rev-vdW-DF2 run on CH3CH2O on F-precovered Ru(0001) (11.8 F/nm²), 1.02 nm² cell (remark: this method missed its lab check on clean surfaces) finished: formation energy E_f with respect to gaseous CH4, H2O and H2 = 1.16 eV, change in E_ads with respect to the pristine surface (positive = less strongly bound) = 0.46 eV
r2SCAN+rVV10//rev-vdW-DF2 run on CHCHCHCHCHCHO on Rh(100) (remark: the same calculation in rev-vdW-DF2 missed its lab check) finished: formation energy E_f with respect to gaseous CH4, H2O and H2 = 4.98 eV
HSE06+D3(BJ) run on near-interface V_O, amorphous Al2O3 on 1L WSe2, 5.5 Å into the amorphous Al2O3 from interface 2, at a site bonded to 3 Al, Fermi level at the VBM of monolayer WSe2, against O2 molecules (remark: one site in one model; not checked against measurements) finished: ΔHf (q = +1) = 5.36 eV, ΔHf (q = 0) = 6.16 eV
rev-vdW-DF2 run on AlClI3/D0_23-ZrAl3(110) (Al-terminated) (remark: this method missed its lab check; some starts fell apart, so it may be short-lived) finished: formation energy (reference phases: Al(s), HCl(g), HI(g), H2(g)) = -5.99 eV
r2SCAN+rVV10//rev-vdW-DF2 run on CH3O adsorbed on the Mo(110) surface precovered with 7.1 × 10^14 CO/cm², 1.12 nm² cell (remark: the same calculation in rev-vdW-DF2 missed its lab check on clean surfaces) finished: formation energy E_f with respect to gaseous CH4, H2O and H2 = -0.57 eV, change in E_ads with respect to the pristine surface (positive = less strongly bound) = 0.00 eV
HSE06 run on Al_Ga near the Al2O3/GaN(0001) interface, 3.5 Å into the GaN from interface 1, the Ga face, (0001), of GaN against Al2O3, at a site bonded to 4 N, Fermi level at the VBM of GaN, against fcc Al and α-Ga (remark: one site in one model; a hybrid's energy for a metal is a doubtful reference; not checked against measurements) finished: ΔHf (q = 0) = -1.83 eV
HISS run on H at an O vacancy site in amorphous In Ti oxide with In and Ti in the atomic ratio 5:1, mean over sites, Fermi level at the conduction band minimum, against ½O2 and ½H2 (remark: a learned potential made the glass; not checked against measurements; single trapped electrons weren't searched, and may be lower in hybrids; some of its traps are shallow in r2SCAN, and may ionise in a larger cell; at some sites another trap is over 1 eV lower) finished: charged-state formation energy (q = -1) = 4.58 eV
r2SCAN+rVV10//rev-vdW-DF2 run on AlH2Cp adsorbed on Al-terminated Ni2Al3(10-11) (remark: the same calculation in rev-vdW-DF2 missed its lab check; an adsorbate's ring lies on the surface, and has nearly left its metal) finished: formation energy (against AlH2Cp(g)) = -2.65 eV, energy of formation from Al(s), CH4(g) and H2(g) = 4.76 eV
HSE06 run on oxygen vacancy close to the interface between SiO2 and the polar faces of 4H-SiC (model 3), 2.7 Å into the amorphous SiO2 from interface 1, the Si face, (0001), of 4H-SiC against SiO2, at a site bonded to 2 Si, Fermi level at the VBM of 4H-SiC, against O2 molecules (remark: one site in one model; not checked against measurements) finished: ΔHf (q = +2) = 3.88 eV, ΔHf (q = +1) = 5.14 eV, ΔHf (q = 0) = 5.21 eV
optB88-vdW//rev-vdW-DF2 run on atomic O adsorbed on Al/Rh-terminated RhAl(110) precovered with 8.9 O per nm², 1.01 nm² cell (remark: the same calculation in rev-vdW-DF2 missed its lab check on clean surfaces; the surface itself rearranges; the layer rearranges into a higher form than its reference, and a lower one may exist; may include a further rebuilding of the surface) finished: formation energy referenced to gas-phase H2O and H2 = -0.63 eV, change in E_ads with respect to the pristine surface (positive = less strongly bound) = 0.10 eV
HSE06 run on interstitial hydrogen near the interfaces of SiO2 with the two polar faces of Al0.25Ga0.75N, 1.5 Å into the amorphous SiO2 from interface 1, the metal face, (0001), of Al0.25Ga0.75N against SiO2, bonded to 1 N at charge +1, bonded to 1 Al at charge -1, Fermi level at the VBM of Al0.25Ga0.75N, against H2 molecules (remark: one site in one model; its depth differs with its charge; not checked against measurements) finished: ΔHf (q = +1) = -1.89 eV
r2SCAN run on vacant P site near the interface of pseudomorphic In0.5Ga0.5P on GaAs(001), 0.7 Å into the In0.5Ga0.5P from interface 1, at a site bonded to 3 Ga + 1 In, Fermi level at the VBM of GaAs, against black P (remark: one site in one model; includes a wider rearrangement of the stack; not converged with the cell's size; not checked against measurements) finished: ΔHf (q = -3) = 5.53 eV
HISS run on In_Al near the a-Al2O3/a-In3GaZn2O8 interface, 0.3 Å into the amorphous Al2O3 from interface 1, at a site bonded to 4 O, Fermi level at the VBM of amorphous In3GaZn2O8, against tetragonal In and fcc Al (remark: one site in one model; a charge may be bound only by the small cell; a hybrid's energy for a metal is a doubtful reference; not checked against measurements) finished: ΔHf (q = +1) = 3.39 eV
HISS run on interstitial Si near the interface of Si4O5N2 on Si(001), 1.6 Å into the Si from interface 1, bonded to 5 Si at charge +2, bonded to 4 Si at charge -1, Fermi level at the VBM of Si, against Si (remark: one site in one model; the defect moves or rebonds away from this site; its depth differs with its charge; not checked against measurements) finished: ΔHf (q = +2) = 2.92 eV
HISS run on an O vacancy near the interface of Al2O3 on Ge(001), 0.6 Å into the amorphous Al2O3 from interface 2, the lower (001) face of Ge against Al2O3, at a site bonded to 1 Al + 2 Ge, Fermi level at the VBM of Ge, against O2 molecules (remark: one site in one model; not checked against measurements) finished: ΔHf (q = 0) = 3.88 eV, ΔHf (q = -1) = 5.72 eV
RPBE//rev-vdW-DF2 run on Ir(cyclo[C(CH2CH2)CHCHCHCH])(chd) adsorbed on Ir(100), chd: 1,3-cyclohexadiene (remark: the same calculation in rev-vdW-DF2 missed its lab check; an adsorbate's ring lies on the surface, and has nearly left its metal; some starts fell apart, so it may be short-lived) finished: energy of formation from Ir(s), CH4(g) and H2(g) = 14.03 eV
HSE06 run on Zn interstitial near the interface of noncrystalline SiO2 on noncrystalline InGaZnO4 (model 2), 0.7 Å into the amorphous SiO2 from interface 1, bonded to 4 O at charge +2, bonded to 4 O at charge 0, Fermi level at the VBM of amorphous InGaZnO4, against hcp Zn (remark: one site in one model; not converged with the cell's size; a hybrid's energy for a metal is a doubtful reference; not checked against measurements) finished: ΔHf (q = +1) = -2.11 eV
HISS run on interstitial Ge near the interface of HfO2/SiO2 on Si0.75Ge0.25(001) strained to Si, 1.4 Å into the amorphous SiO2 from interface 4, the lower (001) face of Si0.75Ge0.25 against SiO2, bonded to 3 O at charge +2, bonded to 1 H + 1 O + 2 Si at charge 0, Fermi level at the VBM of Si0.75Ge0.25, against Ge (remark: one site in one model; not checked against measurements) finished: ΔHf (q = +2) = 2.37 eV
HISS run on F on O's site in amorphous In-Ga oxide (In:Ga = 1:5), at an O site originally bonded to Ga at 1.84 Å, Ga at 1.84 Å, Ga at 1.92 Å, Fermi level at the conduction band minimum, against ½F2 and ½O2 (remark: a learned potential made the glass; not checked against measurements; one site in one model; it settled at another place or with other bonds; includes a lasting rearrangement of the glass) finished: charged-state formation energy (q = +1) = 0.44 eV
RPBE//rev-vdW-DF2 run on SiICH3 adsorbed on Si-terminated C49-TiSi2(021) (axes a < c < b) (remark: the same calculation in rev-vdW-DF2 missed its lab check; some starts fell apart, so it may be short-lived) finished: E_f (vs. CH4(g), SiH4(g), HI(g), H2(g)) = -0.56 eV
HISS run on Ti on Al's site near the interface of amorphous Al2O3 on amorphous InGaZnO4, 0.5 Å into the amorphous Al2O3 from interface 2, at a site bonded to 4 O, Fermi level at the VBM of amorphous InGaZnO4, against hcp Ti and fcc Al (remark: one site in one model; a hybrid's energy for a metal is a doubtful reference; not checked against measurements) finished: ΔHf (q = +1) = -3.44 eV, ΔHf (q = 0) = 0.53 eV
rev-vdW-DF2 run on Hf(HN(CH3)2)(N(CH3)2)Cp(NH) adsorbed on Hf/N-terminated HfN(100) (remark: this method missed its lab check; some starts fell apart, so it may be short-lived) finished: formation energy (reference phases: Hf(s), CH4(g), NH3(g), H2(g)) = 4.71 eV
rev-vdW-DF2 run on Al(C2H5)2Cp adsorbed on Al/Ru-terminated RuAl(110) (remark: this method missed its lab check; an adsorbate's ring lies on the surface, and has nearly left its metal) finished: formation energy (against Al(C2H5)2Cp(g)) = -3.23 eV, energy of formation from Al(s), CH4(g) and H2(g) = 5.40 eV
rev-vdW-DF2 run on CH3CCH3 adsorbate on Al/Cu-terminated θ-phase CuAl2(101) (remark: this method missed its lab check) finished: formation energy referenced to gas-phase CH4 and H2 = 2.40 eV
RPBE//rev-vdW-DF2 run on Ni(CH3N(CH3)CH2CHN(CH3)CH3)/NiAl(100) (Al-terminated) (remark: the same calculation in rev-vdW-DF2 missed its lab check) finished: formation energy (reference phases: Ni(s), CH4(g), NH3(g), H2(g)) = 6.46 eV
HSE06 run on an O vacancy near the interface of HfO2/SiO2 on Si(001), 0.4 Å into the amorphous SiO2 from interface 3, the second interface of SiO2 with HfO2, at a site bonded to 2 Hf + 1 Si, Fermi level at the VBM of Si, against O2 molecules (remark: one site in one model; not checked against measurements) finished: ΔHf (q = +1) = 6.89 eV, ΔHf (q = 0) = 5.46 eV
optB88-vdW//rev-vdW-DF2 run on Pt(CH3)3Cp adsorbed on Si-terminated PtSi(011) (axes b < a < c) precovered with 3.8 CH3 per nm², 1.58 nm² cell (remark: the same calculation in rev-vdW-DF2 missed its lab check on clean surfaces) finished: formation energy (against Pt(CH3)3Cp(g)) = -1.78 eV
RPBE//rev-vdW-DF2 run on Ta(CH3OH)(CH3O)4(NH2) on N-terminated ε-TaN(10-11) (remark: the same calculation in rev-vdW-DF2 missed its lab check; some starts fell apart, so it may be short-lived) finished: formation energy with Ta(s), CH4(g), H2O(g), NH3(g) and H2(g) as reference species = 1.80 eV
HSE06 run on an O vacancy near the interface of amorphous SiO2 on β-Ga2O3(-201), 5.7 Å into the amorphous SiO2 from interface 1, at a site bonded to 2 Si, Fermi level at the VBM of β-Ga2O3, against O2 molecules (remark: one site in one model; not checked against measurements) finished: ΔHf (q = +1) = 4.59 eV, ΔHf (q = 0) = 5.45 eV
optB88-vdW//rev-vdW-DF2 run on SiF2N(CH3)2 on the Si/Ti-terminated (0001) surface of Ti5Si3 (remark: the same calculation in rev-vdW-DF2 missed its lab check; the program warned about an electronic state) finished: E_form relative to CH4, NH3, SiH4, HF and H2 gases = -3.68 eV
HISS run on interstitial H near the SiO2/Si(001) interface with 1.5% in-plane biaxial compression, 5.7 Å into the amorphous SiO2 from interface 1, bonded to 1 O at charge +1, bonded to 1 Si at charge -1, Fermi level at the VBM of Si, against H2 molecules (remark: one site in one model; its depth differs with its charge; not checked against measurements) finished: ΔHf (q = -1) = 2.99 eV
RPBE//rev-vdW-DF2 run on atomic H adsorbed on Ni-terminated δ-Ni2Si(100) (axes b < a < c) precovered with 22.9 Ni per nm², 1.05 nm² cell (remark: the same calculation in rev-vdW-DF2 missed its lab check on clean surfaces) finished: ΔE_form, H2(g) reference = -0.32 eV, change in E_ads with respect to the pristine surface (positive = less strongly bound) = -0.14 eV